First-principles data

formula & case & method & remark & ΔE_sub of Ru relative to the most stable Ru state there [eV] \\
\hline
Ru diffusion along the coincidence interface of Rh(111) with Al-terminated α-Al2O3(0001) & matched at 3:1 surface cells, rotated by 30°, Al2O3 strained by -2.2% and -2.2% & PBEsol & the same calculation in r2SCAN missed its lab check; an idealized interface; the cell's two interfaces act on each other across the thin layer & 0.00 \\